Simulation summary

r²SCAN+U run on SrMo3O14P2 [P2_1/m, no. 11] finished: rms vibrational amplitude of strontium along a single axis at T = 0 K = 0.044 Å, rms vibrational amplitude of molybdenum along a single axis at T = 0 K = 0.034 Å, rms vibrational amplitude of phosphorus along a single axis at T = 0 K = 0.039 Å, rms vibrational amplitude of oxygen along a single axis at T = 0 K = 0.062 Å
r2SCAN run on AlInF6 [R-3, no. 148], evaluated at temperature T = 300 K finished: lattice thermal conductivity κ_L in the a direction = 5.4 W/(m·K), lattice thermal conductivity along the b axis = 5.4 W/(m·K), lattice thermal conductivity along [001] = 7.8 W/(m·K)